Simulation summary

At the DD-PBE0 level, K2CaHfSe4 (P2/m) shows a calculated widest band gap in the vicinity of the Fermi level of 1.892 eV and a calculated gap between the highest occupied and lowest unoccupied levels of 1.892 eV.